DFT results

RPBE predicts that a single Cu adatom on a pseudomorphic Zn monolayer on Cu(111) (remark: not checked against measurements; the added element's arrangement is assumed) has a hopping diffusion barrier in the easiest direction of 0.051 eV. r²SCAN+rVV10 predicts that an adsorbed Cu monomer on compressively strained Ru(0001) (3%, biaxial) (remark: not checked against measurements) has a hopping diffusion barrier in the easiest direction of 0.105 eV. RPBE gives a single Ru adatom on Mo(110) with Mg in a quarter of its top layer (remark: not checked against measurements; the added element's arrangement is assumed) a hopping diffusion barrier in the easiest direction of 1.599 eV and a barrier for exchange with a surface atom of 1.623 eV.